Simulation summary

PBEsol on r2SCAN+rVV10 geometries predicts that a free-standing ZrO₂ slab (parent phase: monoclinic P21/c, orientation: (111), cation layers: 6) (bare, doped with 2 N for O and 1 O vacancy per 49 Å² cell, dopants in the second cation layer) (remark: not checked against measurements; includes a lasting rearrangement of the host; includes a move of the O vacancy to the surface) has an energy to dissolve nitrogen, consuming NH₃ and producing H₂O of 2.538 eV per N and a Δ(E_vac,near − E_vac,far) on doping (faces near to and far from the dopants) of -0.62 eV. LDA on r2SCAN+rVV10 geometries gives a freestanding Hf₀.₅Zr₀.₅O₂ membrane with (001) faces and 6 cation layers, derived from the antipolar orthorhombic Pbca polymorph (indexed on a 10.0 × 5.2 × 5.1 Å cell, Hf and Zr in alternate planes, bare, doped with 2 N for O and 1 O vacancy per 53 Å² cell, dopants in the second cation layer) (remark: not checked against measurements; includes a lasting rearrangement of the host; includes a move of the O vacancy to the surface) an energy to dissolve nitrogen, consuming NH₃ and producing H₂O of 2.650 eV per N and a Δ(E_vac,near − E_vac,far) on doping (faces near to and far from the dopants) of 0.53 eV.